Calculated properties

Within WC, Sc2SiS (space group R-3m) is found to have a density of states within about 0.2 eV of the Fermi level of 0.325 states/eV per atom and a mean Fermi velocity of 4.246 10⁵ m/s.